Computed values

vdW-DF-cx run on InGeSe (R-3m, no. 166) finished: crystallographic density Dx = 5.41 g/cm3, decomposition energy ΔEd (compound minus competing phases) = 9 meV atom⁻¹
r2SCAN run on TiSn2 (Fddd, no. 70) finished: crystallographic density Dx = 7.04 g/cm3, decomposition energy ΔEd (compound minus competing phases) = 42 meV atom⁻¹, cohesive energy = 3.95 eV per atom, density of states at the Fermi level = 0.67 per eV per atom
r2SCAN run on caesium tellurate (Cs2TeO4) (Pnma, no. 62) finished: crystallographic density Dx = 4.54 g/cm3, decomposition energy ΔEd (compound minus competing phases) = -114 meV atom⁻¹, cohesive energy = 3.67 eV per atom
r2SCAN run on BaCaMgP2 (P3m1, no. 156) finished: crystallographic density Dx = 3.11 g/cm3, decomposition energy ΔEd (compound minus competing phases) = 58 meV atom⁻¹, cohesive energy = 3.73 eV per atom
r2SCAN run on BaRh3Sn2 (P6/mmm, no. 191) finished: crystallographic density Dx = 8.98 g/cm3, decomposition energy ΔEd (compound minus competing phases) = -37 meV atom⁻¹, cohesive energy = 4.74 eV per atom, density of states at the Fermi level = 0.35 per eV per atom
r2SCAN run on Ni2In-type dirubidium sulfide finished: crystallographic density Dx = 3.44 g/cm3, decomposition energy ΔEd (compound minus competing phases) = 56 meV atom⁻¹, cohesive energy = 2.64 eV per atom; vs experiment: Rb2S (Fm-3m): cohesive energy 192 kcal/mol (298 K); Rb2S (cubic, Fm-3m): density 2.91 g/cm³ (298 K)
r2SCAN run on Sc2HfN2 (R-3m, no. 166) finished: crystallographic density Dx = 6.95 g/cm3, cohesive energy = 6.48 eV per atom, density of states at the Fermi level = 0.369 per eV per atom
r2SCAN+rVV10 run on NaCdAs (P4/nmm, no. 129) finished: crystallographic density Dx = 5.02 g/cm3, decomposition energy ΔEd (compound minus competing phases) = 25 meV atom⁻¹, cohesive energy = 2.31 eV per atom
r2SCAN+rVV10 run on HgGeTe (P3m1) finished: crystallographic density Dx = 8.21 g/cm3, decomposition energy ΔEd (compound minus competing phases) = 131 meV atom⁻¹, cohesive energy = 2.41 eV per atom, density of states at the Fermi level = 0.21 per eV per atom
r2SCAN run on SrIrF6 (R-3) finished: crystallographic density Dx = 5.12 g/cm3, decomposition energy ΔEd (compound minus competing phases) = 34 meV atom⁻¹, cohesive energy = 4.42 eV per atom
r2SCAN run on CaPb2Bi2 (Cmcm) finished: crystallographic density Dx = 9.21 g/cm3, decomposition energy ΔEd (compound minus competing phases) = 37 meV atom⁻¹, cohesive energy = 2.79 eV per atom, density of states at the Fermi level = 0.42 per eV per atom
r2SCAN run on rock-salt YAs (Fm-3m) finished: crystallographic density Dx = 5.51 g/cm3, decomposition energy ΔEd (compound minus competing phases) = -292 meV atom⁻¹, cohesive energy = 5.31 eV per atom, density of states at the Fermi level = 0.08 per eV per atom; vs experiment: density 5.59 g/cm³ (298 K), cohesive energy 1043 kJ/mol (heats of formation)